First-principles data

When Sn₂CdGeO₄ (Cm, No. 8) (at 3 GPa) is calculated with rev-vdW-DF2, the direction-averaged hole mass mh (harmonic mean) is 1.470 mₑ. We ran PBE on Ge₂Sb₂S₂Te₃ (Cm, No. 8) (remark: doubtful) and found that its direction-averaged hole mass mh (harmonic mean) is 0.215 mₑ.